Computed values

HSE run on wurtzite AlN [P63mc], O on N's site next to Ti on Al's site, charge -1, spin 3/2, about C1 symmetry, nucleus: N with 4 Al at 1.85 to 1.91 Å, 3.51 Å from the atom with the most spin finished: ¹⁴N HFC principal value A_ii (lowest in magnitude) = 13.3 MHz, ¹⁴N principal hyperfine coupling constant (middle by magnitude) = 13.3 MHz, largest-magnitude principal component of the nitrogen-14 hyperfine interaction = 16.5 MHz, core-polarization contribution to the ¹⁴N isotropic hyperfine coupling constant = -0.74 MHz